Q: What does PBEsol give for TaTiN<sub>2</sub> in Pmn2<sub>1</sub>, orthorhombic (fixed TaWN<sub>2</sub> cell)?
A: The phonon-limited resistivity at 300 K is 79.2 μΩ cm.

Q: What does r2SCAN give for Ta<sub>2</sub>Zr<sub>2</sub>MoP<sub>5</sub> in P-6m2, hexagonal?
A: The phonon-limited resistivity at 300 K is 83.4 μΩ cm.